DFT results

Crystal; Case; Functional; Remark; Result
single O-for-N substitution at an inner site of unsupported monolayer WSi2N4; -; HSE06 hybrid DFT; such sites, shapes and spins missed their lab check; "spin magnetic moment per supercell, charge state -1 0.0 μ_B; distance from O to the nearest W atom, charge state q = -1 2.03 angstrom; atomic charge of O by Bader partitioning, total charge -1 -1.15 e"
transition state in the aqueous cleavage of the Sn-O bond of Sn(OH)3-OGa(OH)2(H2O) (a cluster model of an oxide of In, Ga, Zn or Sn, such as IGZO or ITO) by water; "3 further explicit waters, in pure water, hydrolysis; at this point: Sn-O breaks"; ωB97M-V/SMD//B3LYP-D4; -; "Wiberg bond index (WBI) for the Sn-O bond to the departing group 0.06; IAO charge on the central Sn atom 1.97 e; leaving O atom charge (IAO) -0.90 e"
O atom occupying a grain-boundary interstice in hcp Ru, asymmetric 70° boundary, (10 -6 -4 1)/(8 -6 -2 -9); site ranked 56 of 137 from the most stable by a learned potential, 0.99 solute atoms per nm²; r2SCAN meta-GGA; -; "minimum O-Ru distance 2.02 angstrom; Bader partial charge on the O solute -1.00 e; oxygen solute atomic volume from Voronoi tessellation 10.3 Å³"
two H trapped at one O vacancy in amorphous Ga–Zn–O with an Ga:Zn cation ratio of 1:2; Fermi level at the conduction band minimum, against ½O2 and ½H2; r2SCAN meta-GGA; "a learned potential made the glass; not checked against measurements"; "standard deviation of the defect formation energy across sites (q = +2) 0.57 eV; standard deviation of the defect formation energy across sites (q = 0) 0.39 eV"